First-principles data

zircon (ZrSiO4), interstitial W (W_i) diffusion, path: the lowest for long-range travel along one line, charge +2 by r2SCAN meta-GGA (remark: a change of spin could lower the barrier; the supercell may bias an open shell's anisotropy; not checked against measurements) => lowest principal value of the elastic dipole difference, saddle point minus orientation-averaged ground state (positive = expansive) -3.9 eV, middle eigenvalue of ΔP = P_saddle − ⟨P_ground state⟩, with ⟨ ⟩ the average over orientations (positive for lattice expansion) 3.7 eV, maximum eigenvalue of the elastic dipole difference P_saddle − ⟨P_gs⟩, with ⟨ ⟩ the average over orientations (positive = expansive) 10.6 eV
bcc W, W-vacancy-assisted migration of W-site Pt, path: the lowest for long-range travel by RPBE (remark: the same calculation in PBEsol missed its lab check) => lowest principal value of the elastic dipole difference, saddle point minus orientation-averaged ground state (positive = expansive) -3.2 eV, middle eigenvalue of ΔP = P_saddle − ⟨P_ground state⟩, with ⟨ ⟩ the average over orientations (positive for lattice expansion) 4.1 eV, maximum eigenvalue of the elastic dipole difference P_saddle − ⟨P_gs⟩, with ⟨ ⟩ the average over orientations (positive = expansive) 6.0 eV
theta-Al2O3, interstitial Ni (Ni_i) diffusion, path: the lowest for long-range travel along one line, charge 0 by DFT (PBEsol) (remark: not checked against measurements) => lowest principal value of the elastic dipole difference, saddle point minus orientation-averaged ground state (positive = expansive) -3.5 eV, middle eigenvalue of ΔP = P_saddle − ⟨P_ground state⟩, with ⟨ ⟩ the average over orientations (positive for lattice expansion) -1.0 eV, maximum eigenvalue of the elastic dipole difference P_saddle − ⟨P_gs⟩, with ⟨ ⟩ the average over orientations (positive = expansive) 1.8 eV
CaF2 (Fm-3m, cubic), interstitial K (K_i) diffusion, path: the lowest for long-range travel, charge +1 by HSE06 hybrid DFT (remark: not checked against measurements) => lowest principal value of the elastic dipole difference, saddle point minus orientation-averaged ground state (positive = expansive) -1.6 eV, middle eigenvalue of ΔP = P_saddle − ⟨P_ground state⟩, with ⟨ ⟩ the average over orientations (positive for lattice expansion) 5.6 eV, maximum eigenvalue of the elastic dipole difference P_saddle − ⟨P_gs⟩, with ⟨ ⟩ the average over orientations (positive = expansive) 10.3 eV
wurtzite BeO, interstitial Ag (Ag_i) diffusion, path: the lowest for long-range travel within one plane, charge 0 by r2SCAN meta-GGA (remark: a rival form or path lies close; the supercell may bias an open shell's anisotropy; not checked against measurements) => lowest principal value of the elastic dipole difference, saddle point minus orientation-averaged ground state (positive = expansive) 0.3 eV, middle eigenvalue of ΔP = P_saddle − ⟨P_ground state⟩, with ⟨ ⟩ the average over orientations (positive for lattice expansion) 1.9 eV, maximum eigenvalue of the elastic dipole difference P_saddle − ⟨P_gs⟩, with ⟨ ⟩ the average over orientations (positive = expansive) 13.0 eV
alpha-quartz GeO2 (P3121), Fe migration by the interstitial mechanism, path: the lowest for long-range travel along one line, charge +2 by HSE06 hybrid DFT (remark: a rival form or path lies close; the supercell may bias an open shell's anisotropy; not checked against measurements) => lowest principal value of the elastic dipole difference, saddle point minus orientation-averaged ground state (positive = expansive) -1.0 eV, middle eigenvalue of ΔP = P_saddle − ⟨P_ground state⟩, with ⟨ ⟩ the average over orientations (positive for lattice expansion) 0.1 eV, maximum eigenvalue of the elastic dipole difference P_saddle − ⟨P_gs⟩, with ⟨ ⟩ the average over orientations (positive = expansive) 5.2 eV
cubic Sc2O3 (Ia-3, cubic), interstitial W (W_i) diffusion, path: the lowest for long-range travel, charge +2 by r2SCAN meta-GGA (remark: the supercell may bias an open shell's anisotropy; not checked against measurements) => lowest principal value of the elastic dipole difference, saddle point minus orientation-averaged ground state (positive = expansive) -13.4 eV, middle eigenvalue of ΔP = P_saddle − ⟨P_ground state⟩, with ⟨ ⟩ the average over orientations (positive for lattice expansion) -1.1 eV, maximum eigenvalue of the elastic dipole difference P_saddle − ⟨P_gs⟩, with ⟨ ⟩ the average over orientations (positive = expansive) 8.5 eV
cubic Y2O3 (Ia-3, cubic), interstitial Al (Al_i) diffusion, path: the lowest for long-range travel, charge +1 by DFT (PBEsol) (remark: a rival form or path lies close; not checked against measurements) => lowest principal value of the elastic dipole difference, saddle point minus orientation-averaged ground state (positive = expansive) -1.3 eV, middle eigenvalue of ΔP = P_saddle − ⟨P_ground state⟩, with ⟨ ⟩ the average over orientations (positive for lattice expansion) 3.8 eV, maximum eigenvalue of the elastic dipole difference P_saddle − ⟨P_gs⟩, with ⟨ ⟩ the average over orientations (positive = expansive) 14.6 eV
Ag (Fm-3m, cubic), Ag-vacancy-assisted migration of Ag-site Nb, path: the lowest for long-range travel by RPBE (remark: a rival form or path lies close; the same calculation in PBEsol missed its lab check) => lowest principal value of the elastic dipole difference, saddle point minus orientation-averaged ground state (positive = expansive) -2.2 eV, middle eigenvalue of ΔP = P_saddle − ⟨P_ground state⟩, with ⟨ ⟩ the average over orientations (positive for lattice expansion) 0.0 eV, maximum eigenvalue of the elastic dipole difference P_saddle − ⟨P_gs⟩, with ⟨ ⟩ the average over orientations (positive = expansive) 4.5 eV
bcc Nb, Nb-vacancy-assisted migration of Nb-site In, path: the lowest for long-range travel by r2SCAN meta-GGA (remark: a rival form or path lies close; the same calculation in PBEsol missed its lab check) => lowest principal value of the elastic dipole difference, saddle point minus orientation-averaged ground state (positive = expansive) -4.6 eV, middle eigenvalue of ΔP = P_saddle − ⟨P_ground state⟩, with ⟨ ⟩ the average over orientations (positive for lattice expansion) 1.2 eV, maximum eigenvalue of the elastic dipole difference P_saddle − ⟨P_gs⟩, with ⟨ ⟩ the average over orientations (positive = expansive) 3.2 eV
zinc blende SiC, interstitial Pd (Pd_i) diffusion, path: the lowest for long-range travel, charge +1 by HSE06 hybrid DFT (remark: not checked against measurements) => lowest principal value of the elastic dipole difference, saddle point minus orientation-averaged ground state (positive = expansive) -8.9 eV, middle eigenvalue of ΔP = P_saddle − ⟨P_ground state⟩, with ⟨ ⟩ the average over orientations (positive for lattice expansion) -4.1 eV, maximum eigenvalue of the elastic dipole difference P_saddle − ⟨P_gs⟩, with ⟨ ⟩ the average over orientations (positive = expansive) 15.9 eV
fcc Ni, Ni-vacancy-assisted migration of Ni-site Mo, path: the lowest for long-range travel by DFT (PBEsol) (remark: a rival form or path lies close; the same calculation in RPBE missed its lab check) => lowest principal value of the elastic dipole difference, saddle point minus orientation-averaged ground state (positive = expansive) -5.8 eV, middle eigenvalue of ΔP = P_saddle − ⟨P_ground state⟩, with ⟨ ⟩ the average over orientations (positive for lattice expansion) -0.6 eV, maximum eigenvalue of the elastic dipole difference P_saddle − ⟨P_gs⟩, with ⟨ ⟩ the average over orientations (positive = expansive) 5.2 eV
MgO (Fm-3m, cubic), interstitial Ar (Ar_i) diffusion, path: the lowest for long-range travel, charge 0 by DFT (PBEsol) (remark: a rival form or path lies close; not checked against measurements) => lowest principal value of the elastic dipole difference, saddle point minus orientation-averaged ground state (positive = expansive) -21.3 eV, middle eigenvalue of ΔP = P_saddle − ⟨P_ground state⟩, with ⟨ ⟩ the average over orientations (positive for lattice expansion) 8.9 eV, maximum eigenvalue of the elastic dipole difference P_saddle − ⟨P_gs⟩, with ⟨ ⟩ the average over orientations (positive = expansive) 16.1 eV
cassiterite (SnO2), Sn-vacancy-assisted migration of Sn-site Zr, path: the lowest for long-range travel, charge -4 by HSE06 hybrid DFT (remark: not checked against measurements) => lowest principal value of the elastic dipole difference, saddle point minus orientation-averaged ground state (positive = expansive) -13.2 eV, middle eigenvalue of ΔP = P_saddle − ⟨P_ground state⟩, with ⟨ ⟩ the average over orientations (positive for lattice expansion) -5.9 eV, maximum eigenvalue of the elastic dipole difference P_saddle − ⟨P_gs⟩, with ⟨ ⟩ the average over orientations (positive = expansive) 12.4 eV
cubic BAs, interstitial C (C_i) diffusion, path: the lowest for long-range travel, charge -2 by HSE06 hybrid DFT (remark: an unconfirmed saddle; not checked against measurements) => lowest principal value of the elastic dipole difference, saddle point minus orientation-averaged ground state (positive = expansive) -10.7 eV, middle eigenvalue of ΔP = P_saddle − ⟨P_ground state⟩, with ⟨ ⟩ the average over orientations (positive for lattice expansion) 0.2 eV, maximum eigenvalue of the elastic dipole difference P_saddle − ⟨P_gs⟩, with ⟨ ⟩ the average over orientations (positive = expansive) 10.5 eV